Calculated properties

formula; symmetry; system; method; remark; result
surface-bound CH₃O on the mixed Ni/Si-terminated (111) plane of NiSi; -; slab cell with a surface area of 1.16 nm²; rev-vdW-DF2; -; "work function of the adsorbate-covered surface at 0.9 per nm² 4.67 eV; Δq_Bader per adsorbate (mean, negative for electron gain) at 0.9 nm⁻² -0.81 e; work function of the adsorbate-covered surface at 2.6 per nm² 4.26 eV; Δq_Bader per adsorbate (mean, negative for electron gain) at 2.6 nm⁻² -0.81 e; work function of the adsorbate-covered surface at 4.3 per nm² 3.79 eV; Δq_Bader per adsorbate (mean, negative for electron gain) at 4.3 nm⁻² -0.83 e"
beta-Si₃N₄ (0001) with 6.0 OH and 6.0 NH groups per nm²; -; aniline adsorbed, in-plane cell area 1.50 nm²; transition-state theory on ωB97M-V//r²SCAN+rVV10; "not checked against measurements; the slab has a lower form"; "molecular desorption activation energy from the local Arrhenius slope at 250 °C 0.68 eV; log10 of the molecular desorption rate constant in s⁻¹ at 150 °C 8.9; log10 of the molecular desorption rate constant in s⁻¹ at 250 °C 10.5; log10 of the molecular desorption rate constant in s⁻¹ at 350 °C 11.5; log10 of the molecular desorption rate constant in s⁻¹ at 450 °C 12.3"
4H-SiC(0001) surface with each topmost Si atom terminated by one H; -; "band of the Si-H stretch of SiH bonded to three C (the lower in wavenumber of 2 such; 2 modes per cell) at the reacting site after the step Si-H* + HfCl4 → Si-HfCl3* + HCl, 1.0 nm² per periodic cell"; r²SCAN+rVV10; the product may have lower forms; "intensity-weighted ⟨ν̃_harm⟩ 2000 cm⁻¹; anharmonicity-corrected wavenumber (Morse model) 1921 cm⁻¹; harmonic band position after H → D exchange 1435 cm⁻¹"
isolated neutral Ar–Co diatomic system; -; ΔE = E_pair − ΣE_atom, lowest electronic state identified; scalar-relativistic Hartree-Fock; not checked against measurements; "pair potential V(r) at r = 0.2 Å 9224.4 eV; pair potential V(r) at r = 0.25 Å 5760.5 eV; pair potential V(r) at r = 0.3 Å 3748.6 eV; pair potential V(r) at r = 0.35 Å 2510.5 eV; pair potential V(r) at r = 0.4 Å 1744.8 eV; pair potential V(r) at r = 0.45 Å 1259.4 eV"
reaction TaBr₅* + H* → TaBr₄* + HBr* on Al-terminated Al₃Ta(110); -; -; rev-vdW-DF2; "this method missed its lab check; close to its periodic image, so may depend on the cell's size; probably too high; only an estimate, as no saddle converged"; activation energy relative to the separately adsorbed reactants 0.31 eV
chlorine interstitial (Cl_i) in low-density amorphous InGaZnO₄, density 4.75 g/cc; -; where the charge -1 state is a chloride ion with Cl bound to one Zn at 2.36 Å and another at 2.37 Å, Fermi energy at the conduction band edge, relative to half a Cl₂ molecule; r2SCAN; "a learned potential made the glass; not checked against measurements; one site in one model"; defect formation energy, q = -1 -1.54 eV
elementary step NH* + O* → OH* + N* on Mo₅Si₃(110) with Si termination; -; -; rev-vdW-DF2; -; "nitrogen-hydrogen distance in the activated complex (bond being broken) 1.34 Å; H–O distance in the transition state, forming bond 1.21 Å; rigid-slab imaginary frequency at the first-order saddle point, given as a positive number 1326 cm⁻¹; net adsorbate charge at the transition state from Bader analysis -2.41 e; zero-point energy correction to the forward activation energy -0.15 eV"
non-crystalline In-Ga oxide of metal composition In:Ga = 2:1; -; "Ga atom (bonded to 5 O; 2.57 Å from the defect) at interstitial H (charge +1; as a hydroxyl; nearest metals Ga at 2.5 Å, Ga at 2.6 Å, Ga at 2.6 Å, In at 2.8 Å and In at 2.9 Å)"; r2SCAN; "not checked against measurements; a learned potential made the glass; without the cell's charged background, about 0.2 eV higher per unit of positive charge; with the core hole its sign may differ"; "initial-state Ga 1s core-level binding energy shift relative to the Ga average in the defect-free film 0.13 eV; initial-state chemical shift of the Ga 1s XPS binding energy from the same atom's defect-free value -0.13 eV"
polar orthorhombic (Pca21) HfO₂ with Ca on 3.12% of the cation sites and compensating vacancies on 1.56% of the O sites; -; (001) film, biaxial strain ε = 0%, one quasi-random cation arrangement in a Hf₃₁CaO₆₃ cell; r²SCAN+rVV10; -; "average AIM (Bader) charge of Ca 1.58 e; average AIM (Bader) charge of Hf 2.73 e; average AIM (Bader) charge of O -1.37 e"
fluorinated monoclinic HfO₂(1̄11) surface at a F coverage of 18.3 nm⁻²; -; "ligand transfer F* + AlCl(CH3)2 → Cl* + AlF(CH3)2, which hands Cl to a top Hf atom (originally bonded to 5 F and 3 O; already with 2 Cl in place of as many F; already 2.8 Å from its original site), 1.31 nm² slab cell"; HSE06-D3(BJ)//r²SCAN+rVV10; "r2SCAN+rVV10 missed its lab check on barriers; no saddle was found; the barrier from the intact adsorbed state is unknown; the starting surface has a lower form; the surface is metastable, as it has a lower form"; overall energy barrier, desorption included (largest energy rise from any state to any later state) 1.60 eV
diamond cubic Si; #227; Al interstitial (Alᵢ); r²SCAN with HSE06 band edges; "a charge may not be stable; a lower state may be missing"; "zero-phonon line energy E_ZPL for capture of an electron by the defect with charge +2 0.90 eV; reorganization energy for electron capture by the q = +2 defect 0.02 eV; free-to-bound emission linewidth at 300 K (electron capture in charge state +2) 0.08 eV"
SiO₂(101) (α-cristobalite, single SiOH: 4.9 nm⁻²); -; "O atom (in Cl3GeH2HfO3; bonded to Ge and Hf) of the adsorbed product of the step Ge-O-H* + HfCl4 → Ge-O-HfCl3* + HCl (earlier: GeCl4 binds at O-H and loses Cl as HCl, then H2O replaces the grafted group's Cl with OH, releasing HCl (three times)), θ = 0.61 nm⁻²"; PBEsol ΔSCF on r²SCAN+rVV10 geometries; "its lab check passed, but had no case like this; the product may have lower forms"; "O 1s core-electron binding energy (CEBE) from the adsorbate-free substrate's vacuum level on a scale anchored to one measured line 537.05 eV; E_B(O 1s) − E_B(substrate O 1s) -0.89 eV"
HfRuSb; #216; -; PBEsol; -; lattice constant a 6.247 Å
gaseous CrO3; -; name: chromium trioxide; PBE0-D3(BJ)//ωB97X-D3(BJ); "not checked against measurements; the double hybrid and the other functionals disagree"; "vertical IP 11.87 eV; vertical electron affinity (VEA) 3.62 eV; EA_ad 3.90 eV; VDE of the anion 4.11 eV"
polar orthorhombic (Pca21) ZrO₂ with Cd on 3.12% of the cation sites and compensating vacancies on 1.56% of the O sites; -; zero stress, single Zr₃₁CdO₆₃ SQS, single domain, axis 1 ∥ long axis, axis 3 ∥ P (fluorite reference); LDA; not checked against measurements; "e33 -1.59 C m⁻²; e31 -0.94 C m⁻²; e32 -1.68 C m⁻²; e15 -0.11 C m⁻²; e24 0.73 C m⁻²"
2H-WS2 (P63/mmc) with Cl on 1.56% of the S sites (5.7×10²⁰ cm⁻³); -; bulk layered crystal, periodic array of neutral dopants, at the undoped r2SCAN+rVV10 lattice, no spin-orbit coupling; LAK on r²SCAN+rVV10 geometries; "not checked against measurements; its carriers are neither clearly free nor bound"; "host-core-aligned shift of the valence band maximum (VBM) with doping -0.024 eV; spectral weight retained by the valence band edge 99 %; Cl character of the VBM 0.2 %; VBM exchange splitting ΔE_ex (minority − majority) 0.027 eV"
bond scission in Ta(NH₃)Br₂* to give TaBr₂* and NH₃* on the N-terminated ε-TaN(101̄1) slab; -; -; rev-vdW-DF2; this method puts whole depositions too far uphill; Δ_rE for separately adsorbed species -0.34 eV
C15 CaPt2; Fd-3m; r2SCAN structure; HSE06; -; ρ₀λ figure of merit in the constant-mean-free-path approximation 11.1 ×10⁻¹⁶ Ω m²
one Cu atom on unsupported monolayer h-BN with a hole formed by removing one N and its three neighbours, its 6 rim atoms each bonded to one H; -; -; r²SCAN+rVV10; this method missed its lab check; "binding energy at the most stable site, relative to the free atom (positive = bound) 0.66 eV; transition-state energy relative to the isolated atom, for passage through the sheet -0.01 eV; energy relative to bulk Cu at its deepest site 3.47 eV; energy relative to bulk Cu at the transition state for passing through 4.13 eV; lowest-energy-site energy with respect to an adatom on the pristine monolayer -0.08 eV; transition-state energy for passing through the sheet, relative to an adatom on the pristine sheet 0.57 eV"
(102)[010] symmetric tilt grain boundary in WSi₂ with the C11b structure; -; -; r2SCAN; "not checked against measurements; a lower structure may exist"; W_sep (work of separation) 3.05 J/m^2
wurtzite ZnO; -; In–Mg defect pair (In_Zn–Mg_Zn), in the q = +1 charge state; r2SCAN; such values missed their lab check, which had only other elements; "initial-state Zn 2p core-level binding-energy shift relative to the perfect crystal, averaged over 4 atoms 2.9 Å from the defect center 0.51 eV; initial-state shift in Zn 2p core-electron binding energy (ΔCEBE) from its perfect-crystal value, for a single atom 3.6 Å from the defect center 0.33 eV; initial-state shift in Zn 2p core-electron binding energy (ΔCEBE) from its perfect-crystal value, for a single atom 3.9 Å from the defect center 0.42 eV; initial-state Zn 2p core-level binding-energy shift relative to the perfect crystal, averaged over 2 atoms 4.3 Å from the defect center 0.28 eV; initial-state Zn 2p core-level binding-energy shift relative to the perfect crystal, averaged over 2 atoms 4.6 Å from the defect center 0.27 eV"
the gas-phase dissociation PtO3⁺ → PtO2 + O⁺; -; -; ωB97M-V//ωB97X-D3(BJ); "not checked against measurements; unsure, as CCSD(T) disagrees; the double hybrid and the other functionals disagree; spin-contaminated"; ΔE of dissociation at 0 K 5.18 eV
Ti-alloyed polar Pca2₁ ZrO₂ with Ti on 6.25% of cation sites; -; (001) film, biaxial strain ε = -2%, one quasi-random cation arrangement in a Zr₃₀Ti₂O₆₄ cell; PBEsol; not checked against measurements; calculated band gap (counting any defect levels) 3.06 eV
free-standing (100) slab of antipolar orthorhombic (Pbca) ZrO₂ with 12 cation layers; -; hkl relative to a 10.1 Å × 5.3 Å × 5.1 Å cell, unpassivated; one-shot HSE06 on r²SCAN+rVV10 orbitals and geometries; "not checked against measurements; the k-mesh can miss a band edge"; electron affinity from the bulk CBM, averaged over both surfaces 2.90 eV